Calculated properties

compound & symmetry & method & zero-frequency electronic refractive index & ε$_{∞}$ & 589 nm refractive index & static electronic birefringence & optical birefringence at 589 nm & Abbe number (ν$_{d}$) \\
\hline
Nb$_{2}$K$_{4}$O$_{7}$ & C2/m & r²SCAN shifted to the HSE06 gap & 1.70 & 2.89 & 1.73 & 0.087 & 0.092 & 38 \\
PaKO$_{2}$Se & P4mm & r²SCAN shifted to the HSE06 gap + spin-orbit coupling & 2.16 & 4.66 & 2.27 & 0.363 & 0.476 & 13 \\